Calculated properties

Ag4Cu4PO5 (space group C2), close pair by r2SCAN meta-GGA -> spin polarisation of the electronic states near the Fermi level -11.48 %, maximum local spin moment 0.619 μB
CuPtF6 (space group P-31c, #163), neutral missing Cu atom, 48-atom simulation cell by r2SCAN meta-GGA -> spin polarisation of the electronic states near the Fermi level -60.17 %, total spin moment ms of the cell 7 μB, maximum local spin moment 0.941 μB
ErIr2Si2 (space group I4/mmm, #139), (100) slab, 4.0 Å thick film by r2SCAN meta-GGA -> spin polarisation of the electronic states near the Fermi level -50.37 %, maximum local spin moment 2.841 μB
CrCo4Ga3 (space group P4/mmm, #123), Sn at the Ga position (14-fold site), with 8.33% tin by GGA-PBEsol (remark: doubtful: the average over energy may be far from the value at the Fermi level itself, and can even change the other way) -> spin polarisation of the electronic states near the Fermi level 40.42 %
D019 Ti3Sn (space group P63/mmc, #194), Mn at the Sn position, with 25% manganese by HISS -> spin polarisation of the electronic states near the Fermi level 1.94 %, total spin moment ms of the cell 1.782 μB, maximum local spin moment 4.500 μB
Co2NiCu3 (space group P3m1), Fe substituting for Cu (site 1 of 6), 16.7% Fe by GGA-PBEsol (remark: doubtful: the cells may be in different spin or electronic states, so their differences needn't come from the stated change) -> spin polarisation of the electronic states near the Fermi level -39.67 %, total spin moment ms of the cell 8.867 μB
HgIrCl6 (space group C2, #5), free-standing 2D crystal, 2-layer-thick film by vdW-DF-cx -> spin polarisation of the electronic states near the Fermi level -12.32 %, maximum local spin moment 0.170 μB
ScCo2 (space group P63/mmc, #194), (10-10) slab, 4.1 Å thick film by r2SCAN meta-GGA -> spin polarisation of the electronic states near the Fermi level -15.35 %, maximum local spin moment 1.839 μB
BaMn2PAs (space group I4mm), Te substituting for As, 1 in 5 by DFT-LDA -> spin polarisation of the electronic states near the Fermi level -17.51 %, total spin moment ms of the cell 35.06 μB, maximum local spin moment 3.441 μB
ThCr2Si2-type LaCo2P2 (space group I4/mmm, #139) by r²SCAN+rVV10 (remark: doubtful: the average over energy may be far from the value at the Fermi level itself, and can even change the other way) -> spin polarisation of the electronic states near the Fermi level 26.36 %
NbRhSb (space group F-43m, #216), (110) slab, 6.5 Å thick film by r2SCAN meta-GGA -> spin polarisation of the electronic states near the Fermi level -50.72 %
Fe2Ga2S5, Al at the Fe position in a sheet, substituted fraction x = 1/8 by HSE06 hybrid DFT (remark: not the ground state) -> spin polarisation of the electronic states near the Fermi level -74.01 %, total spin moment ms of the cell 27 μB, maximum local spin moment 3.626 μB